DFT results

| compound | functional | remark | result |
|---|---|---|---|
| the reaction BH2N(CH3)2* → N(CH3)2* + BH2* on Mo(111) | harmonic transition-state theory on optB88-vdW//rev-vdW-DF2 | the same calculation in rev-vdW-DF2 missed its lab check on barriers | log10 kf(200 °C) in s⁻¹ 8.0; log10 kf(300 °C) in s⁻¹ 9.0; log10 kf(400 °C) in s⁻¹ 9.7; log10 of the reverse rate coefficient in s⁻¹ per surface site at 300 °C, for unit coverages of the reacting species 5.2; log10 of the reaction probability per gas-surface collision at 300 °C 0.0 |
| scission of a ring bond in cyclo[CCHCHCHCH]*, yielding CHCHCHCCH*, on Ru(10-11) | harmonic transition-state theory on rev-vdW-DF2 | this method missed its lab check on barriers | log10 kf(200 °C) in s⁻¹ 8.4; log10 kf(300 °C) in s⁻¹ 9.2; log10 kf(400 °C) in s⁻¹ 9.8; log₁₀ of the backward rate constant kb (s⁻¹) at 300 °C 4.5 |